Calculated properties

Crystal  Symmetry  Method  Result
Zr5Pt3  P63/mcm  r2SCAN  average Bader volume per Zr atom 15.4 Å³; average Bader volume per Pt atom 27.3 Å³
Cs2TlYCl6  P21/c  r²SCAN+rVV10  average Bader volume per Cs atom 39.5 Å³; average Bader volume per Tl atom 30.9 Å³; average Bader volume per Y atom 13.8 Å³; average Bader volume per Cl atom 35.8 Å³
Cu2ZrTeSe2  C2/m  r2SCAN  average Bader volume per Cu atom 14.4 Å³; average Bader volume per Zr atom 14.1 Å³; average Bader volume per Te atom 36.5 Å³; average Bader volume per Se atom 27.8 Å³
K<sub>2</sub>SnF<sub>6</sub>·H<sub>2</sub>O  Fddd, orthorhombic  r2SCAN  average Bader volume per K atom 19.5 Å³; average Bader volume per Sn atom 9.3 Å³; average Bader volume per O atom 22.0 Å³; average Bader volume per H atom 2.4 Å³; average Bader volume per F atom 16.8 Å³
ClFOSn<sub>2</sub>  Cmme, orthorhombic  r2SCAN  average Bader volume per Sn atom 20.7 Å³; average Bader volume per O atom 13.6 Å³; average Bader volume per Cl atom 28.5 Å³; average Bader volume per F atom 13.8 Å³
Mg3CuAu6  P21/m  r2SCAN  average Bader volume per Mg atom 5.6 Å³; average Bader volume per Cu atom 12.3 Å³; average Bader volume per Au atom 23.2 Å³
indium oxyhydroxide  P2<sub>1</sub>3, cubic  r2SCAN  average Bader volume per In atom 11.8 Å³; average Bader volume per O atom 12.6 Å³; average Bader volume per H atom 1.2 Å³
Sr3PtGe3  C2/m  r2SCAN  average Bader volume per Sr atom 20.4 Å³; average Bader volume per Pt atom 28.8 Å³; average Bader volume per Ge atom 30.7 Å³
PdPtScY  Amm2, orthorhombic  r2SCAN  average Bader volume per Y atom 14.8 Å³; average Bader volume per Sc atom 11.8 Å³; average Bader volume per Pd atom 26.1 Å³; average Bader volume per Pt atom 29.1 Å³
Y4Ni3Ga16  P4/mmm  r2SCAN  average Bader volume per Y atom 15.1 Å³; average Bader volume per Ni atom 14.5 Å³; average Bader volume per Ga atom 18.3 Å³
AsInNi<sub>3</sub>  Pmmn, orthorhombic  r2SCAN  average Bader volume per Ni atom 11.6 Å³; average Bader volume per In atom 18.3 Å³; average Bader volume per As atom 15.4 Å³
RhAu2Zn  P4/mmm  r2SCAN  average Bader volume per Rh atom 15.9 Å³; average Bader volume per Au atom 17.6 Å³; average Bader volume per Zn atom 11.1 Å³
Ag<sub>2</sub>Ga<sub>4</sub>La<sub>3</sub>  C2/m, monoclinic  r2SCAN  average Bader volume per La atom 23.3 Å³; average Bader volume per Ag atom 25.4 Å³; average Bader volume per Ga atom 23.3 Å³
Ga<sub>2</sub>I<sub>8</sub>Mg  C2/m, monoclinic  r²SCAN+rVV10  average Bader volume per Mg atom 6.6 Å³; average Bader volume per Ga atom 15.3 Å³; average Bader volume per I atom 48.9 Å³
B<sub>2</sub>EuO<sub>6</sub>Ra<sub>2</sub>  C2/m, monoclinic  r2SCAN  average Bader volume per Ra atom 27.0 Å³; average Bader volume per Eu atom 17.7 Å³; average Bader volume per B atom 1.7 Å³; average Bader volume per O atom 15.7 Å³
CsKPdTe<sub>2</sub>  Imm2, orthorhombic  r²SCAN+rVV10  average Bader volume per Cs atom 37.0 Å³; average Bader volume per K atom 24.8 Å³; average Bader volume per Pd atom 25.7 Å³; average Bader volume per Te atom 44.5 Å³
Pd<sub>6</sub>Si  Cmcm, orthorhombic  r2SCAN  average Bader volume per Pd atom 15.6 Å³; average Bader volume per Si atom 9.7 Å³
filled skutterudite Fe<sub>4</sub>LaSb<sub>12</sub>  -  r2SCAN  average Bader volume per La atom 22.6 Å³; average Bader volume per Fe atom 13.4 Å³; average Bader volume per Sb atom 25.8 Å³
Rb3Mn2Br8  R-3m  r²SCAN+U+rVV10  average Bader volume per Rb atom 29.9 Å³; average Bader volume per Mn atom 14.0 Å³; average Bader volume per Br atom 41.9 Å³
W4Cr3  I4/mmm  r2SCAN  average Bader volume per W atom 16.4 Å³; average Bader volume per Cr atom 11.6 Å³
Ag<sub>3</sub>F<sub>2</sub>  I4/mmm, tetragonal  r2SCAN  average Bader volume per Ag atom 16.0 Å³; average Bader volume per F atom 10.9 Å³
Ag<sub>2</sub>Bi<sub>2</sub>CsRb<sub>3</sub>  Pm, monoclinic  r²SCAN+rVV10  average Bader volume per Cs atom 41.3 Å³; average Bader volume per Rb atom 32.3 Å³; average Bader volume per Ag atom 35.3 Å³; average Bader volume per Bi atom 53.7 Å³
C<sub>18</sub>H<sub>18</sub>Bi<sub>2</sub>Br<sub>6</sub>S<sub>4</sub>  P-1, triclinic  r²SCAN+rVV10  average Bader volume per Bi atom 21.7 Å³; average Bader volume per C atom 10.9 Å³; average Bader volume per H atom 6.6 Å³; average Bader volume per S atom 22.0 Å³; average Bader volume per Br atom 38.8 Å³
MnNi<sub>2</sub>  I4<sub>1</sub>/amd, tetragonal  r2SCAN  average Bader volume per Mn atom 10.6 Å³; average Bader volume per Ni atom 12.0 Å³